r2SCAN meta-GGA predicts that Si substituting for In (site 8 of 8) in Mg2In4Ga (P1) (1 in 16) has a substitution energy of 0.9 eV.
HISS+SOC predicts that Hf2RuPdBi2 (I-42d) has a computed smallest direct gap of 0.824 eV and a hole mass (harmonic mean over directions) of 0.260 m_e.